Calculated properties

ClNNbRb [P-6m2, no. 187] by PBEsol => mean atomic volume 17.2 Å³/atom
Ge2SSe, ultrathin sheet, +1% in-plane biaxial strain by SevenNet-l3i5 (machine-learned potential) => energy relative to the unstrained structure 0.978 meV atom⁻¹, avg. in-plane σ_2D (tension > 0) 0.368 N/m